Computed values

Within RPBE molecular dynamics, one impact of a neutral 25 eV C atom on clean monoclinic HfO$_{2}$($\bar{1}$11) surface (incident normal to the surface, aimed at a point 0.1 Å from the highest Hf atom, on a line 1.69 Å from O at the top and 0.10 Å from Hf 0.9 Å under the top, slab at 0 K) (remark: not checked against measurements; one trajectory, not a mean) is found to have a kinetic energy of the reflected C of 16.38 eV and a share of its energy that the reflected C keeps of 65.5 %.